Calculated properties

[r2SCAN+rVV10] bare GaAs(111)A-(2×2), reaction Zn(CH3)2(g) → ZnCH3* + CH3* (dissociative adsorption; ZnCH3 goes to the As atom and CH3 to the Ga atom) at two bonded surface atoms (bare Ga and bare As), 1.66 nm² simulation cell: net Bader charge of the reacting Ga atom at the saddle point = 0.81 e, net Bader charge of the reacting As atom at the saddle point = -0.74 e, net Bader charge of the reacting Zn atom at the saddle point = 0.77 e, net Bader charge of the reacting C atom at the saddle point = -0.48 e